First-principles data

orthorhombic Pt1 Ti1 (space group Cmcm, no. 63)
functional: r2SCAN
energy of formation: -1.00 eV/atom

monoclinic Mo2 V5 (space group C2/m, no. 12)
functional: r2SCAN
interband ε2 (3 eV): 22
interband ε2 (5 eV): 12